Sb22Te3 (R3); r2SCAN+D4; calculated density 6.45 g/cm³; energy above the lowest-energy combination of other phases 21 meV/atom; Fermi-level density of states 0.03 per eV per atom
GeNdNi (No. 62); DFT-PBEsol; calculated density 8.31 g/cm³; Fermi-level density of states 0.87 per eV per atom
Hf2N2Te (P21/m); DFT-r2SCAN; atomic volume 18.1 Å³ per atom
CsSc4SiTe4 (No. 166); r2SCAN+rVV10; surface energy of the most stable facet and termination 0.44 J m⁻²; work function ϕ of the energetically favoured termination of the easiest-to-form crystal face 1.97 eV
MnNiSn (No. 63); DFT-r2SCAN; net magnetic moment μ 0.00 Bohr magnetons per atom
NaPtSc6I12 (R-3); r2SCAN+rVV10; formation enthalpy -1.37 eV per atom
(0001)-oriented NTl2Zr2 surface (No. 164); DFT-r2SCAN; E_surf 0.47 J m⁻²
Au2O19Si9 (No. 63); DFT-HSE06; net magnetic moment μ 0.00 Bohr magnetons per atom
Be2C7Si2Zr4 (No. 164); DFT-r2SCAN; calculated density 5.12 g/cm³; cohesive energy per atom 6.61 eV per atom; Fermi-level density of states 0.209 per eV per atom
(100)-oriented AsCoGe surface (No. 14); BEEF-vdW, on RPBE's structures; BEEF-vdW hydrogen adsorption energy E_ads -0.10 eV; BEEF-vdW sulfur adsorption energy E_ads -0.96 eV; BEEF-vdW adsorption energy of H relative to that of S 0.87 eV
Mn3N4Ti (No. 221); DFT-r2SCAN; calculated density 6.00 g/cm³; energy above the lowest-energy combination of other phases 4 meV/atom; cohesive energy per atom 5.12 eV per atom; Fermi-level density of states 0.33 per eV per atom
La2S5Sb (No. 41); DFT-r2SCAN; formation enthalpy -1.50 eV per atom
K4HgMo3O12 (C2/c); DFT-HSE06; calculated direct band gap 4.52 eV
ordered W0.6Mo0.4O3 (No. 9); r2SCAN+rVV10; bulk elastic modulus 45 GPa
La3Nd2Ge3 (P63/mcm), (10-12) surface; DFT-r2SCAN; workfunction 3.04 eV
O2Tl (No. 139); DFT-r2SCAN; formation enthalpy -0.22 eV per atom